DFT results

LAK on r2SCAN geometries run on amorphous InGaZnO4, In atom (neighbours O at 2.14, 2.16, 2.24, 2.27, 2.32 and 2.35 Å; nearest metal Zn at 3.15 Å; 3.85 Å from the defect) at an O vacancy (charge +1; the missing O was bonded to 1 In and 3 Ga; nearest metals Ga at 2.0 Å, Ga at 2.3 Å, Ga at 2.4 Å, In at 2.5 Å and Ga at 3.7 Å) (remark: a learned potential made the glass; it may ionize in a larger cell; this form is never the stable one in HSE06) finished: s-orbital spin population in the atom's PAW sphere = 0.002 electrons, α minus β p-electron population in the atom's PAW sphere = 0.000 electrons, d spin density integrated over the atom's PAW sphere = 0.000 electrons
LAK on r2SCAN geometries run on amorphous In-Ga oxide (In:Ga = 2:1), In atom (neighbours O at 2.10, 2.15, 2.19, 2.23, 2.25 and 2.27 Å; nearest metal Ga at 2.99 Å; 4.2 Å from the defect) at an O vacancy (charge +1; the missing O was bonded to 4 In; nearest metals In at 2.1 Å, In at 2.1 Å, In at 2.4 Å, In at 2.4 Å and Ga at 3.8 Å) (remark: a learned potential made the glass; it may ionize in a larger cell) finished: s-orbital spin population in the atom's PAW sphere = 0.003 electrons, α minus β p-electron population in the atom's PAW sphere = 0.002 electrons, d spin density integrated over the atom's PAW sphere = 0.001 electrons
LAK on r2SCAN geometries run on gallium zinc oxide (amorphous, 1 Ga per 2 Zn), O atom (neighbours Ga at 1.86 Å (which has 4 O), Zn at 1.99 Å (4 O), Zn at 2.08 Å (4 O), Zn at 2.15 Å (3 O); 3.47 Å from the defect) at an O vacancy (charge +1; the missing O was bonded to 4 Zn; nearest metals Zn at 1.8 Å, Zn at 2.4 Å, Zn at 2.5 Å, Zn at 2.5 Å and Ga at 3.2 Å) (remark: a learned potential made the glass; this form is never the stable one in HSE06) finished: s-orbital spin population in the atom's PAW sphere = 0.007 electrons, α minus β p-electron population in the atom's PAW sphere = 0.033 electrons
r2SCAN meta-GGA run on amorphous InGaZnO_x (In/Ga/Zn molar ratio 2/3/1), In atom (neighbours O at 2.07, 2.08, 2.18, 2.27 and 2.29 Å; nearest metal In at 3.12 Å; 4.51 Å from the defect) at an O vacancy (charge +1; the missing O was bonded to 3 In; nearest metals In at 2.0 Å, In at 2.1 Å, In at 2.5 Å, Zn at 3.4 Å and Ga at 3.5 Å) (remark: a learned potential made the glass; this form is never the stable one in HSE06) finished: s-orbital spin population in the atom's PAW sphere = 0.005 electrons, α minus β p-electron population in the atom's PAW sphere = 0.001 electrons, d spin density integrated over the atom's PAW sphere = 0.001 electrons